{"compound": "amorphous InGaZnO4", "system": "Ga atom (bonded to 4 O; 2.96 Å from the defect) at an O vacancy (charge +2; the missing O was bonded to 2 In and 1 Zn; nearest metals In at 2.2 Å, Ga at 2.4 Å, Zn at 2.7 Å, Ga at 3.0 Å and In at 3.0 Å)", "method": "DFT-r2SCAN", "remark": "not checked against measurements; a learned potential made the glass; without the cell's charged background, about 0.2 eV higher per unit of positive charge; with the core hole its sign may differ", "Ga 1s binding energy shift without final-state effects, relative to the Ga average in the defect-free film [eV]": -0.10, "Ga 1s binding energy shift in the initial-state approximation, relative to the same atom without the defect [eV]": -0.24}
{"compound": "gaseous SnCp2", "system": "name: bis(cyclopentadienyl)tin", "method": "binary-encounter-Bethe (BEB) theory on Hartree-Fock orbitals with an ωB97M-V threshold", "remark": "not checked against measurements", "total electron-impact ionization cross section at 50 eV [Å²]": 25.5, "total electron-impact ionization cross section at 70 eV [Å²]": 26.4, "total electron-impact ionization cross section at 100 eV [Å²]": 25.2, "total electron-impact ionization cross section at 200 eV [Å²]": 19.5, "total electron-impact ionization cross section at 500 eV [Å²]": 11.2, "total electron-impact ionization cross section at 1000 eV [Å²]": 6.77}
{"compound": "Rh interstitial in a-Si₃N₄", "system": "charge +1, mean over cells", "method": "DFT-r2SCAN", "remark": "not checked against measurements; a learned potential made the glass; the guest binds to a flaw of the glass in some cells; a lower path may be missing", "migration barrier over 10 Å from the lowest-energy site [eV]": 3.76}
{"compound": "Sc-substituted Pbca Hf₀.₅Zr₀.₅O₂ (antipolar orthorhombic), Sc/(all cations) = 6.25%, compensating O vacancy site fraction = 1.56%", "system": "clamped to the polar phase's (111) plane at +2% biaxial strain, in its own lowest orientation, one quasi-random Hf15Zr15Sc2O63 cell", "method": "r2SCAN+rVV10", "ECN of Sc": 6.3, "average bond distance of Sc to its bonded neighbors [Å]": 2.158, "ECN of Hf": 6.7, "average bond distance of Hf to its bonded neighbors [Å]": 2.144, "ECN of Zr": 6.7, "average bond distance of Zr to its bonded neighbors [Å]": 2.158}